Ta3Mo (P-1), neutral missing Ta atom (site 3 of 3), 32-atom cell by AM05 => density of states within about 0.4 eV of the Fermi level 1.007 states/eV per atom